GaGeSi6 in No. 146 | optB88-vdW | electronic density of states near the Fermi level (within about 0.2 eV): 0.192 states/eV per atom
Zn5S3Te2 in C2, +1.5% uniaxial strain along [010] | PBEsol | calculated Eg (direct): 1.438 eV
LaNiAs in P63/mmc | PBEsol+SOC | electronic density of states near the Fermi level (within about 0.2 eV): 0.439 states/eV per atom
CN4Ta3V2 in No. 187 | SCAN | electronic density of states near the Fermi level (within about 0.2 eV): 0.391 states/eV per atom
ScGa5N6 in P3m1, on the lattice of ScAl5N6 | LDA | calculated Eg (direct): 2.557 eV
BiLi2Te4Y in No. 10 | r2SCAN | avg. NN distance at the Li site (6 neighbors): 3.067 Å
AuLaSi2 in No. 166 | PBEsol | bulk modulus B0: 102 GPa
BeCsP in No. 129 | r2SCAN | min. optical phonon freq. at Γ (imag. as negative): 55.35 cm⁻¹ | Tr(κL)/3 at 300 K: 6.113 W/m·K | basal-plane (⊥ c) lattice thermal conductivity at T = 300 K: 9.020 W/m·K | c-axis lattice thermal conductivity at 300 K: 0.299 W/m·K | κl,avg (300 K, no isotope scattering): 6.113 W/m·K